First-principles data

Compound, Case, Method, Remark, Result
amorphous phase of In-Ga-Zn-O with 3:2:1 cation stoichiometry, "O atom (bonded to 2 In and 1 Ga; to 2 In and 2 Ga without the defect; 3.47 Å from the defect) at an O vacancy (charge +2; the missing O was bonded to 1 In, 2 Ga and 1 Zn; nearest metals In at 2.3 Å, Zn at 2.4 Å, Ga at 2.6 Å, Ga at 2.7 Å and Ga at 3.1 Å)", r2SCAN, such values missed their lab check; a learned potential made the glass, ¹⁷O quadrupolar coupling constant C_Q 4.28 MHz; asymmetry parameter η of the electric field gradient tensor 0.81
amorphous In-Ga-Zn oxide (In:Ga:Zn = 1:4:1), "O atom (bonded to 2 In and 2 Ga; 3.65 Å from the defect) at interstitial H (charge +1; as a hydroxyl; nearest metals Ga at 2.4 Å, Ga at 2.4 Å, Ga at 2.7 Å, In at 3.1 Å and Ga at 3.1 Å)", HSE06 on r2SCAN geometries, such values missed their lab check; a learned potential made the glass, ¹⁷O quadrupolar coupling constant C_Q -2.88 MHz
amorphous In-Ga-O with In:Ga = 2:1, "O atom (bonded to 2 In and 1 Ga; 2.89 Å from the defect) at an O vacancy holding one H (charge +1; as H on metal; the missing O was bonded to 1 In and 2 Ga; nearest metals Ga at 1.8 Å, Ga at 2.0 Å, In at 2.6 Å, In at 3.3 Å and In at 3.3 Å)", LAK on r2SCAN geometries, such values missed their lab check; a learned potential made the glass, ¹⁷O quadrupolar coupling constant C_Q 3.18 MHz
non-crystalline In2O3, "O atom (bonded to 4 In at 2.14 to 2.38 Å), defect-free quenched configuration #6", r2SCAN, "such values missed their lab check; a learned potential made the glass; the sign means little, as η is near 1", ¹⁷O quadrupolar coupling constant C_Q 3.07 MHz; asymmetry parameter η of the electric field gradient tensor 0.94
amorphous Ga-Zn-O with Ga:Zn = 5:1, "O atom (bonded to 3 Ga; to 2 Ga without the defect; 3.25 Å from the defect) at interstitial H (charge +1; as a hydroxyl; nearest metals Ga at 2.4 Å, Zn at 2.5 Å, Ga at 3.0 Å, Ga at 3.1 Å and Ga at 3.2 Å)", r2SCAN, such values missed their lab check; a learned potential made the glass, ¹⁷O quadrupolar coupling constant C_Q 4.88 MHz; asymmetry parameter η of the electric field gradient tensor 0.29
amorphous In-Ga-Zn oxide (In:Ga:Zn = 4:1:1), "O atom (bonded to 4 In at 2.08 to 2.21 Å), defect-free, quenched sample 7", r2SCAN, such values missed their lab check; a learned potential made the glass, ¹⁷O quadrupolar coupling constant C_Q -1.97 MHz; asymmetry parameter η of the electric field gradient tensor 0.87
amorphous phase of In-Ga-Zn-O with 1:1:4 cation stoichiometry, "O atom (bonded to 1 Ga and 3 Zn; 3.24 Å from the defect) at an O vacancy (charge 0; the missing O was bonded to 4 Zn; nearest metals Zn at 1.6 Å, Zn at 1.7 Å, Zn at 1.8 Å, Zn at 1.8 Å and Ga at 3.5 Å)", LAK on r2SCAN geometries, such values missed their lab check; a learned potential made the glass, ¹⁷O quadrupolar coupling constant C_Q 2.98 MHz
amorphous In-Zn oxide (In:Zn = 1:1), "O atom (bonded to 4 In; 3.83 Å from the defect) at an O vacancy holding one H (charge +1; as H on metal; the missing O was bonded to 2 In and 2 Zn; nearest metals Zn at 1.9 Å, In at 2.1 Å, In at 2.2 Å, Zn at 2.3 Å and Zn at 3.0 Å)", HSE06 on r2SCAN geometries, such values missed their lab check; a learned potential made the glass, ¹⁷O quadrupolar coupling constant C_Q 2.14 MHz
amorphous phase of In-Ga-Zn-O with 2:1:3 cation stoichiometry, "O atom (bonded to 1 In, 1 Ga and 1 Zn; to 1 In, 1 Ga and 2 Zn without the defect; 2.55 Å from the defect) at an O vacancy (charge 0; the missing O was bonded to 2 In, 1 Ga and 1 Zn; nearest metals In at 2.3 Å, In at 2.4 Å, Zn at 2.5 Å, Ga at 3.0 Å and Zn at 3.2 Å)", LAK on r2SCAN geometries, such values missed their lab check; a learned potential made the glass, ¹⁷O quadrupolar coupling constant C_Q 5.51 MHz
amorphous phase of In-Ga-Zn-O with 1:2:1 cation stoichiometry, "O atom (bonded to 1 In, 1 Ga and 2 Zn; 3.43 Å from the defect) at interstitial H (charge -1; as a hydroxyl; nearest metals Ga at 2.5 Å, Ga at 2.5 Å, Ga at 2.8 Å, In at 2.8 Å and In at 3.0 Å)", r2SCAN, "such values missed their lab check; a learned potential made the glass; it may ionize in a larger cell; metals trap two of the electrons, and in HSE06 such forms are almost never as stable as charge +1; includes a lasting rearrangement of the glass; the sign means little, as η is near 1", ¹⁷O quadrupolar coupling constant C_Q -3.56 MHz; asymmetry parameter η of the electric field gradient tensor 0.90
amorphous In-Ga oxide (In:Ga = 1:1), "O atom (bonded to 3 In; 3.08 Å from the defect) at an O vacancy holding two H (charge 0; as two H on metals; the missing O was bonded to 2 In and 1 Ga; nearest metals Ga at 1.7 Å, In at 2.2 Å, In at 2.2 Å, In at 3.6 Å and Ga at 3.7 Å)", LAK on r2SCAN geometries, such values missed their lab check; a learned potential made the glass, ¹⁷O quadrupolar coupling constant C_Q 5.43 MHz
amorphous In-Ga-Zn oxide (In:Ga:Zn = 1:3:2), "O atom (bonded to 3 Ga; 3.14 Å from the defect) at an O vacancy (charge 0; the missing O was bonded to 2 Ga and 1 Zn; nearest metals Ga at 1.7 Å, Ga at 1.7 Å, Zn at 2.8 Å, Ga at 3.2 Å and Ga at 3.3 Å)", r2SCAN, such values missed their lab check; a learned potential made the glass, ¹⁷O quadrupolar coupling constant C_Q 4.99 MHz; asymmetry parameter η of the electric field gradient tensor 0.19
amorphous Ga-Zn-O with Ga:Zn = 1:2, "O atom (bonded to 1 Ga and 2 Zn at 1.81 to 1.93 Å) (the higher in coupling of 2 such), defect-free quenched configuration #7", HSE06 on r2SCAN geometries, such values missed their lab check; a learned potential made the glass, ¹⁷O quadrupolar coupling constant C_Q 5.11 MHz
low-density a-InGaZnO4 (ρ = 5.53 g/cm³), "O atom (bonded to 1 In and 2 Ga; 3.21 Å from the defect) at interstitial H (charge +1; as a hydroxyl; nearest metals In at 2.7 Å, In at 2.8 Å, In at 3.0 Å, Ga at 3.2 Å and Ga at 3.3 Å)", HSE06 on r2SCAN geometries, such values missed their lab check; a learned potential made the glass; includes a lasting rearrangement of the glass, ¹⁷O quadrupolar coupling constant C_Q 5.36 MHz
amorphous phase of In-Ga-Zn-O with 10:1:1 cation stoichiometry, "O atom (bonded to 3 In and 1 Zn; 3.76 Å from the defect) at interstitial H (charge -1; as H on metal; nearest metals Zn at 1.9 Å, Ga at 2.0 Å, In at 2.1 Å, In at 3.1 Å and In at 3.1 Å)", LAK on r2SCAN geometries, such values missed their lab check; a learned potential made the glass; usually not the lowest form at this charge, ¹⁷O quadrupolar coupling constant C_Q -1.70 MHz
amorphous phase of In-Ga-Zn-O with 3:1:1 cation stoichiometry, "O atom (bonded to 1 In and 2 Zn at 1.88 to 2.09 Å), defect-free quenched configuration #6", r2SCAN, such values missed their lab check; a learned potential made the glass, ¹⁷O quadrupolar coupling constant C_Q 4.58 MHz; asymmetry parameter η of the electric field gradient tensor 0.77